Computed values

Calculations on Ge incorporated on the Si sublattice in AlNaSi [P4/nmm, No. 129] (1 of 8 replaced) with LDA yield a substitution energy of -0.3 eV. With MACE-MPA-0 (machine-learned potential), we obtain for Ge incorporated on the In sublattice (site 1 of 2) in InCsBr₃ [R-3, No. 148] (1 of 6 replaced) a substitution energy of 0.9 eV. With rev-vdW-DF2, we obtain for Zn incorporated on the Pd sublattice (4-fold site) in Al₂Pd₂La [P4/nmm, No. 129] (1 of 16 replaced) (remark: doubtful: it includes the strain energy of another functional's geometry) a substitution energy of 1.0 eV. Calculations on Te substituting for Se in rock-salt ScSe [Fm-3m] (1 in 16) with r2SCAN yield a substitution energy of 1.3 eV. With PBEsol, we obtain for Ga substituting for Sn in Li2Sn2Se3 [P-1] (1 in 10) a substitution energy of 0.6 eV. Calculations on B substituting for C in Hf2Ru6C [Fm-3m] (1 in 4) with r2SCAN+SOC yield a substitution energy of -0.3 eV. Calculations on Ti incorporated on the Ta sublattice in RuNb₂Ta₂ [I4/mmm, No. 139] (1 of 10 replaced) with OFR2 (remark: doubtful: it includes the strain energy of another functional's geometry) yield a substitution energy of -0.3 eV. Calculations on B substituting for S in Bi3Te2S [P-3m1] (1 in 6) with optB86b-vdW (remark: doubtful: it includes the strain energy of another functional's geometry) yield a substitution energy of 4.3 eV. Calculations on Ru incorporated on the Rh sublattice in RhSrKH₆ [F-43m, No. 216] (1 of 8 replaced) with HSE06 (remark: doubtful: it includes the strain energy of another functional's geometry) yield a substitution energy of 2.0 eV. Calculations on Ir incorporated on the Si sublattice (site 2 of 2) in coesite (SiO₂) [C2/c, No. 15] (1 of 8 replaced) with PBEsol yield a substitution energy of 10.0 eV. With HSE06, we obtain for Bi incorporated on the Ta sublattice in MoNb₂Ta₂P₅ [P-6m2, No. 187] (1 of 6 replaced) (remark: doubtful: it includes the strain energy of another functional's geometry) a substitution energy of 6.0 eV. Calculations on Al incorporated on the Si sublattice in Cu₃SrSi₂ [P6₃/mmc, No. 194] (1 of 12 replaced) with PET-OMat-S (machine-learned potential) yield a substitution energy of 0.0 eV.